rhombohedral Ni2TiZrSi2 (R3m), on the lattice of ZrTiPt2Si2 | HSE06 | bulk modulus B 75 GPa
C8H7AsO2 (P21) | rVV10 | bulk modulus B 11 GPa
rhombohedral ordered ZnS0.25Te0.75 (R3m) | Stillinger-Weber (force field) | bulk modulus B 75 GPa
MgLa2Cu3Al4 (P-4m2) | PET-OMAD-S (machine-learned potential) (remark: doubtful: it relaxed to a cell whose proportions differ from the given one's by over 8%) | bulk modulus B 72 GPa
hexagonal Nb3Ti3Ge2Si (P-62m) | SevenNet-0 (machine-learned potential) | bulk modulus B 143 GPa
cubic Ga6Sr4O12S (I-43m) | PBEsol | bulk modulus B 81 GPa
BaPbPCl (R3m) | r2SCAN | bulk modulus B 23 GPa
tetragonal Co4FeMn3 (I4/mmm) | PBEsol (remark: doubtful) | bulk modulus B 219 GPa
rhombohedral Zn2Mg2S3Te (R3m), on the lattice of Mg2Cd2S3Te | MACE-MPA-0+D3(BJ) (machine-learned potential) | bulk modulus B 28 GPa
MnGeF6 (P-1) | MACE-MPA-0 (machine-learned potential) | bulk modulus B 35 GPa
hexagonal TiRbBr3 (P63/mmc) | PET-OMat-S (machine-learned potential) | bulk modulus B 14 GPa
rhombohedral Sn4Cu2Ni (R-3m) | MACE-MPA-0 (machine-learned potential) | bulk modulus B 71 GPa
orthorhombic AlCo3Ti2 (Cmmm) | MACE-MPA-0 (machine-learned potential) | bulk modulus B 176 GPa
rhombohedral InSc2S (R-3m) | r2SCAN | bulk modulus B 81 GPa
tetragonal Al5Ir2Co2Rh (P4/mmm), on the lattice of RhCo2Ni2Al5 | MACE-MPA-0 (machine-learned potential) | bulk modulus B 298 GPa
tetragonal Ca7As3O2 (I4/mmm) | r2SCAN | bulk modulus B 61 GPa
tetragonal Co5Fe4 (I4/mmm) | PBEsol | bulk modulus B 222 GPa
rhombohedral CaPO3 (R-3) | PBEsol | bulk modulus B 180 GPa
tetragonal ZnCr (P4/nmm) | MACE-MPA-0 (machine-learned potential) | bulk modulus B 77 GPa
Cr2NiSn3 (Cmmm) | r2SCAN (remark: doubtful: the cell is unstable against strain in DFT) | bulk modulus B 87 GPa
monoclinic AgPt2Ir3 (Cm) | SevenNet-0 (machine-learned potential) | bulk modulus B 233 GPa
MgNi2 (Fd-3m) | r2SCAN | bulk modulus B 139 GPa
trigonal InNiTlF6 (P312) | PBEsol | bulk modulus B 37 GPa
trigonal Hg2Mg2SSe3 (P3m1) | r2SCAN | bulk modulus B 52 GPa
CsCl-type InLa (Pm-3m) | r2SCAN | bulk modulus B 51 GPa
trigonal SnGa2Co2 (P-3m1) | PBEsol | bulk modulus B 145 GPa
CePtSi (P63/mmc) | r2SCAN | bulk modulus B 122 GPa
orthorhombic Sn2PdSr (Cmcm) | HSEsol | bulk modulus B 67 GPa
AgTaO3 (Pm-3m), on the lattice of KTaO3 | LDA | bulk modulus B 212 GPa
trigonal ordered HgS0.75Se0.25 (P3m1) | SevenNet-l3i5 (machine-learned potential) | bulk modulus B 47 GPa
orthorhombic CdEu (Pnma) | r2SCAN | bulk modulus B 28 GPa
YScGe2O7 (C2) | r2SCAN | bulk modulus B 136 GPa